| Compound | Symmetry | Method | Remark | Mixing energy relative to KSbS2 and AgSbS2 in the C2/c structure [meV atom⁻¹] |
|---|---|---|---|---|
| KAgSb2S4 | C2 | MACE-MPA-0 (machine-learned potential) | doubtful: the cell and its end members may not have kept one structure | 9.861 |